Computed values

Crystal	Symmetry	Theory	Density of states within about 0.4 eV of the Fermi level [states/eV per atom]	Shear modulus (Hill average) [GPa]	Young's modulus (Hill average) [GPa]	Highest zone-centre vibration of the computed cell [cm⁻¹]	Poisson's ratio (Hill average)	Longitudinal speed of sound in a polycrystal [km/s]
orthorhombic B2Co2In	Cmmm	HSE06	0.312	76.20	203.2	886.3	0.333	6.011